[GGA-PBE] vacancy-ordered double perovskite Cs2PbCl6 (Fm-3m), (111) surface, 18.8 Å film: mean distance to the closest neighbouring atom = 2.840 Å, distance between the top and bottom atomic planes of the slab = 15.50 Å, shortest nearest-neighbor distance = 2.564 Å
[GGA-PBEsol] (001)-oriented hafnium zirconate surface (P21, no. 4), 10.5 Å film: valence band maximum below the vacuum level = 3.8 eV
[r2SCAN+rVV10] MoTe4Br (P-1, no. 2): calculated min. direct gap = 1.006 eV
[GGA-PBEsol] Mo5As4 (I4/m), (110) surface, 13.5 Å film: γ_surf = 1.2 J m-2
[GGA-PBEsol] Ga3In3As5Sb (P3m1, no. 156), point defect Ge_As (site 1 of 5), 1 in 20: calculated E_gap (HOMO-LUMO) = 0.000 eV
[PBE+D3(BJ)] TiHfCl8 (P2, no. 3), point defect I_Cl (site 4 of 4), 1 in 24: substitution energy E_sub = 0.9 eV
[LDA] (11-20)-oriented PbSi5 surface (P3m1, no. 156), 4.0 Å film: electron work function = 4.5 eV
[MACE-MPA-0 (machine-learned potential)] SnGe15 (P3m1, no. 156), point defect As_Ge (site 5 of 15), 1 in 45: substitution energy E_sub = 0.1 eV
[PET-OMAD-S (machine-learned potential)] (0001)-oriented β-trisilicon tetranitride surface (P63/m, no. 176), 7.3 Å film: γ_surf = 2.8 J m-2 [measured: Si3N4 (phase not stated): mean surface energy 1.8 J/m² (powder, clean, not oxidised)]
[MACE-MPA-0 (machine-learned potential)] Pt4Si3Ge (Pm): G_Hill = 60.95 GPa, modulus of elasticity (Hill average) = 164.5 GPa, maximum zone-centre vibrational frequency of the computational cell = 364.4 1/cm, mixing energy relative to PtSi and PtGe in the Pnma structure = 2.990 meV/atom
[optB88-vdW] 2H-niobium(IV) sulfide, 2D sheet, 1 layer: electron work function = 6.4 eV
[GGA-PBEsol] RuMnP2 (Pmn21, no. 31): DOS within ~0.2 eV of E_F = 0.573 states/eV per atom
[rSCAN] hexagonal germanium(IV) oxide, point defect Al_Ge, 16.7% Al: net μ_spin per cell = 1 μB, largest local magnetic moment (spin contribution) = 0.195 μB
[vdW-DF-cx] boron nitride (P-6m2, no. 187), 2D sheet, 4 layers (remark: doubtful): valence band maximum below the vacuum level = 6.0 eV
[GGA-PBEsol] MoW2Nb (Pmmm, no. 47), point defect Ta_Nb, 25% Ta: DOS within ~0.4 eV of E_F = 0.450 states/eV per atom
[revTPSS] Hf2ZrMoO8 (Amm2): largest local magnetic moment (spin contribution) = 1.713 μB
[r2SCAN+D3(BJ)-ATM] Y2Te2Se, As substituting for Te in a sheet, 1 in 14 (remark: doubtful: the moment doesn't fit the electron count, so bands are partly filled on this k-mesh): calculated maximum bandgap in the neighbourhood of the Fermi energy = 0.968 eV, calculated E_gap (HOMO-LUMO) = 0.000 eV
[PBE+D3(BJ)] Se (P3121), neutral Se vacancy, 27-atom cell, from the pure elements: formation energy E_f = 1.3 eV
[GGA-PBE] Sc2AlAs3 (Immm), (001) surface, 17.2 Å film: γ_surf = 1.1 J m-2
[GGA-PBEsol] SnHf3Si2Ge2O16 (Pmm2, no. 25): directionally averaged hole effective mass (harmonic mean) = 1.571 m0, mixing energy relative to Sn2SiGeO8 and Hf2SiGeO8 in the Immm structure = 5.014 meV/atom
[LDA+SOC] (100)-oriented PtTiSi2 surface (Pmn21, no. 31), 8.0 Å film: electron work function = 4.6 eV
[GGA-PBE] (100)-oriented NbTaAsP surface (Imm2, no. 44), 8.4 Å film: electron work function = 4.8 eV
[PBE+D3(BJ)] iron monosulfide (P4/nmm, no. 129), 2D sheet, 5 layers (remark: doubtful): energy of cleavage = 0.5 J m-2
[PBE0@PBE] AgCl, (001) film, about 11 Å thick, with K for the outermost Ag: calculated min. direct gap = 5.515 eV